Computed values

Crystal	Symmetry	Case	Method	Substitution energy E_sub [eV]
tetragonal Ge4SiC	I-4m2	Ga incorporated on the Ge sublattice (next to 2 C and 2 Ge), 1/20 substitution	HSE06 hybrid DFT	-0.2
tetragonal NbSi4C5	I-4m2	Ge incorporated on the C sublattice (site 2 of 3), 1/25 substitution	r2SCAN meta-GGA	3.8